Q: What does r2SCAN meta-GGA give for bcc Co?
A: The calculated VBM–CBM gap is 0.00 eV.
When Co (phase not stated) is measured, the band gap is 0 eV (a metal, no gap).

Q: What does r2SCAN meta-GGA give for AlLiO₄Ti (Imma, orthorhombic)?
A: The atomic volume is 9.8 Å³/atom.

Task: estimate the r2SCAN meta-GGA result for AlCCr₂ MAX phase.
Answer: density 5.27 g/cc, E_hull (compound itself excluded from the hull) -7 meV per atom, cohesive energy of the solid 4.68 eV/atom and DOS at the Fermi level 0.43 per eV per atom
Experimentally, it has a density of 5.1 g/cm³.

Q: What does r2SCAN meta-GGA give for the (21-31) surface of CaCu5-type LaNi5 (P6/mmm)?
A: The surface formation energy is 1.88 J m-2.

Q: What does HSE06+D3 give for C20H4B2F10 (P-1)?
A: The calculated smallest direct band-gap energy Eg,dir is 2.92 eV, the density is 1.87 g/cc and the E_hull (compound itself excluded from the hull) is 436 meV per atom.

Task: estimate the r2SCAN meta-GGA result for AlNbNi(2 1 3) (Amm2, orthorhombic).
Answer: surface formation energy 2.40 J m-2

Q: What does HSE06 hybrid DFT give for LiNbO3-type FeGaO₃ (R3c, rhombohedral)?
A: The atomic volume is 9.9 Å³/atom.

Task: estimate the r²SCAN+rVV10 result for I₈In₂Sr (C2/m, monoclinic).
Answer: atomic volume 45.1 Å³/atom

Task: estimate the r2SCAN meta-GGA result for Li₃SbSe₄ (I4̄2m, tetragonal).
Answer: magnetization M 0.00 μB/atom

Q: What does linear response in r²SCAN give for GaNTi₂ MAX phase?
A: The λep (r2SCAN) is 0.30.

Task: estimate the derived from diffusion Monte Carlo on cohesion (with LDA's fixed nodes) and from the RPA on formation and cohesion (on r²SCAN's orbitals) result for ordered MgSe₀.₅S₀.₅ (R3m, rhombohedral).
Answer: amount by which the random phase approximation underestimates the cohesive energy 0.17 eV/atom

Q: What does derived from the RPA on formation and cohesion (on r²SCAN's orbitals) give for BaO₂Zn (P3₁21, trigonal)?
A: The formation energy per oxygen atom in the random phase approximation is -4.64 eV.

Task: estimate the r²SCAN+DMFT at 600 K, paramagnetic result for xanthiosite (As₂Ni₃O₈) (P2₁/c, monoclinic) (double counting: following, bands: r2scan, kelvin: 600).
Answer: paramagnetic DFT+DMFT gap 4.3 eV, max. long-lived local moment mz (DMFT, PM phase) 1.89 μ_B and maximum instantaneous local moment along a single axis (DMFT) 1.92 μ_B

Task: estimate the HSE06 with spin-orbit coupling result for AgBi₅Nb₄O₁₈ (Cm, monoclinic).
Answer: calculated VBM–CBM gap 3.21 eV

Task: estimate the r²SCAN+U result for Mo₂O₁₁V₂ (C2/m, monoclinic).
Answer: magnetization M 0.00 μB/atom

Task: estimate the r²SCAN+rVV10 result for Ba₂MgP₂(0 2 3) (Cmc2₁, orthorhombic) (remark: may be polar).
Answer: surface formation energy 0.79 J m-2

Task: estimate the the RPA on formation and cohesion (on r²SCAN's orbitals) result for C₃Mo₂Zr₂ (C2/m, monoclinic).
Answer: RPA atomization energy per atom 7.18 eV/atom

Task: estimate the rev-vdW-DF2 result for HfTe (P4/nmm).
Answer: atomic volume 24.3 Å³/atom

Q: What does HSE06 hybrid DFT give for Na2MnO3 (C2/m)?
A: The calculated smallest direct band-gap energy Eg,dir is 3.90 eV.

Task: estimate the r2SCAN meta-GGA result for ordered Hf₀.₅Ti₂.₅N₂ (C2/m, monoclinic).
Answer: ΔHf -1.60 eV/atom

Task: estimate the r2SCAN meta-GGA result for Fe₁₁ReY (Imm2, orthorhombic).
Answer: density 8.53 g/cc, E_hull (compound itself excluded from the hull) 67 meV per atom, cohesive energy of the solid 4.81 eV/atom and DOS at the Fermi level 0.57 per eV per atom

Task: estimate the r2SCAN meta-GGA result for CGeTiV (P3̄m1, trigonal).
Answer: centroid of the occupied vanadium d states -2.66 eV

Task: estimate the AFQMC on cohesion (against r²SCAN) result for Al₂BeN₄Si (I4̄2m, tetragonal).
Answer: cohesive energy correction ΔE_coh from AFQMC 0.00 eV/atom

Task: estimate the the RPA on the bulk modulus (on r²SCAN's orbitals) result for CuO₃Ta (R3̄c, rhombohedral).
Answer: RPA bulk modulus 215 GPa